[PW91] berlinite (AlPO4) [P3121] (remark: doubtful: it includes the strain energy of another functional's geometry): formation energy = -2.6 eV/atom [experiment: formation enthalpy = -1734 kJ/mol (hexagonal, 298.15 K)]
[rev-vdW-DF2] W3MoSe6Te2 [No. 156]: hole mass (harmonic mean over directions) = 0.951 m_e
[MACE-MPA-0 (machine-learned potential)] Al2InGaO6 [No. 146]: bulk modulus = 195 GPa
[DFT (LDA)] Y2ScInN4 [No. 12]: hole mass (harmonic mean over directions) = 0.655 m_e
[DFT (r2SCAN)] Lu2ScAlO6 [No. 87], at 4 GPa: volume = 11 Å³/atom
[PET-OMat-S (machine-learned potential)] Ag: shear modulus (Hill average) = 21.85 GPa, Young's modulus (Hill average) = 60.51 GPa, elastic constant C11 = 102.4 GPa, elastic constant C12 = 79.86 GPa, elastic constant C44 = 33.95 GPa, Poisson's ratio (Hill average) = 0.385 [experiment: shear modulus = 28 GPa (fcc), Young's modulus = 75.8 GPa (fcc), C11 = 124 GPa (fcc, 298 K), C12 = 89.7 GPa (single crystal, 293 K, isothermal), C44 = 45.4 GPa (cubic, 298 K), Poisson's ratio = 0.38 (bulk)]
[DFT (PBE)] AgCu3Ni2Sn2 [No. 38], at 4 GPa: density of states within about 0.2 eV of the Fermi level = 0.441 states/eV per atom
[PW91] rutile CoF2, +1.6% biaxial strain in the (001) plane: lowest optical phonon at the zone centre (negative if imaginary) = 96.04 cm⁻¹